Simulation summary

formula; space group; theory; result
Mg2Rh12As7; P-6; r2SCAN; "d_NN(Rh–As) 2.34 angstrom; d_NN(Mg–Rh) 3.01 angstrom"
Cu2InCl6; #15; r2SCAN+U+rVV10; "d_NN(Cu–Cl) 2.18 angstrom; d_NN(In–Cl) 2.49 angstrom"
clinopyroxene CaCoGe2O6; -; r2SCAN+U; "d_NN(Ge–O) 1.72 angstrom; d_NN(Co–O) 2.07 angstrom; d_NN(Ca–O) 2.35 angstrom"
VCr14Mn; Cmmm; r2SCAN; "minimum Cr–Cr interatomic distance 2.56 angstrom; d_NN(Cr–Mn) 2.57 angstrom; d_NN(V–Cr) 2.57 angstrom"
LaZr2; #63; r2SCAN; "minimum Zr–Zr interatomic distance 3.11 angstrom; minimum La–La interatomic distance 3.34 angstrom"
EuRu2Si2; #139; r2SCAN; "d_NN(Ru–Si) 2.37 angstrom; d_NN(Eu–Ru) 3.23 angstrom"
HgGaAlS4; #82; r2SCAN; "d_NN(Al–S) 2.26 angstrom; d_NN(Ga–S) 2.29 angstrom; d_NN(Hg–S) 2.56 angstrom"
Tl2Ti3O7; #11; r2SCAN; "d_NN(Ti–O) 1.76 angstrom; d_NN(Tl–O) 2.60 angstrom"
Pd2HfSi; #63; r2SCAN; "d_NN(Pd–Si) 2.45 angstrom; d_NN(Hf–Si) 2.75 angstrom"
LaEuCoH6; #216; r2SCAN; "d_NN(Co–H) 1.69 angstrom; d_NN(Eu–H) 2.58 angstrom; d_NN(La–H) 2.58 angstrom"
YTiAs; #139; r2SCAN; "d_NN(Ti–As) 2.77 angstrom; d_NN(Y–As) 2.93 angstrom"
Ca8Ga2Sn; #12; r2SCAN; "d_NN(Ca–Ga) 3.05 angstrom; d_NN(Ca–Sn) 3.27 angstrom"
YRu2Sb2; #139; r2SCAN; "d_NN(Ru–Sb) 2.55 angstrom; d_NN(Y–Sb) 3.41 angstrom"
Zn(BF4)2; #12; r2SCAN+rVV10; "d_NN(B–F) 1.34 angstrom; d_NN(Zn–F) 2.01 angstrom"
Ba4Mg3Ag2; #12; r2SCAN; "d_NN(Mg–Ag) 2.87 angstrom; d_NN(Ba–Ag) 3.40 angstrom"
C16H16Cl2O2Sn; #9; r2SCAN+rVV10; "d_NN(H–C) 1.08 angstrom; d_NN(C–O) 1.25 angstrom; minimum C–C interatomic distance 1.39 angstrom; d_NN(C–Cl) 1.77 angstrom; d_NN(Sn–C) 2.13 angstrom"
CdAl2SeS3; #1; r2SCAN; "d_NN(Al–S) 2.26 angstrom; d_NN(Al–Se) 2.39 angstrom; d_NN(Cd–S) 2.55 angstrom"
RbLuMgSe3; #63; r2SCAN+rVV10; "d_NN(Mg–Se) 2.51 angstrom; d_NN(Lu–Se) 2.84 angstrom; d_NN(Rb–Se) 3.44 angstrom"
MgZnHfO4; #74; r2SCAN; "d_NN(Zn–O) 1.99 angstrom; d_NN(Hf–O) 2.06 angstrom; d_NN(Mg–O) 2.09 angstrom"
RbLi2TaSe4; #40; r2SCAN+rVV10; "d_NN(Ta–Se) 2.37 angstrom; d_NN(Li–Se) 2.55 angstrom; d_NN(Rb–Se) 3.67 angstrom"
C22H15ClN2; #2; r2SCAN+rVV10; "d_NN(C–H) 1.08 angstrom; d_NN(C–N) 1.16 angstrom; minimum C–C interatomic distance 1.36 angstrom; d_NN(C–Cl) 1.74 angstrom"
Mg3Pt2Ag; #65; r2SCAN; "d_NN(Mg–Pt) 2.68 angstrom; d_NN(Mg–Ag) 2.76 angstrom"
Mn2Pd3Au2; C2/m; r2SCAN; "d_NN(Mn–Pd) 2.72 angstrom; minimum Au–Au interatomic distance 2.77 angstrom"
La2ScPt7P3; #119; r2SCAN; "d_NN(Pt–P) 2.36 angstrom; minimum Pt–Pt interatomic distance 2.84 angstrom; d_NN(Sc–Pt) 2.84 angstrom; d_NN(La–P) 3.09 angstrom"
Sc6HfS8; Fm-3m; r2SCAN; "d_NN(Sc–S) 2.59 angstrom; d_NN(Hf–S) 2.60 angstrom"
YNi5Sb3; #63; r2SCAN; "d_NN(Ni–Sb) 2.50 angstrom; minimum Ni–Ni interatomic distance 2.51 angstrom; d_NN(Y–Ni) 3.06 angstrom"
La2MgAu3Al4; P-4m2; r2SCAN; "d_NN(Au–Al) 2.53 angstrom; d_NN(Mg–Al) 2.71 angstrom; d_NN(La–Al) 3.35 angstrom"
Na2RuH6; Cmcm; r2SCAN; "d_NN(Ru–H) 1.65 angstrom; d_NN(Na–H) 2.26 angstrom"
Sr3Mn2RuO9; #164; r2SCAN+U; "d_NN(Mn–O) 1.92 angstrom; d_NN(Ru–O) 1.94 angstrom; d_NN(Sr–O) 2.71 angstrom"
Na3LiU3Se8; #166; r2SCAN+rVV10; "d_NN(U–Se) 2.81 angstrom; d_NN(Li–Se) 2.88 angstrom; d_NN(Na–Se) 2.95 angstrom"
Mo3Mn8Ru; P3m1; r2SCAN; "minimum Mn–Mn interatomic distance 2.32 angstrom; minimum Mo–Mo interatomic distance 2.76 angstrom; d_NN(Mn–Ru) 2.79 angstrom; d_NN(Mo–Ru) 2.80 angstrom"
MgRhGa2; #14; r2SCAN; "d_NN(Rh–Ga) 2.48 angstrom; d_NN(Mg–Rh) 2.74 angstrom"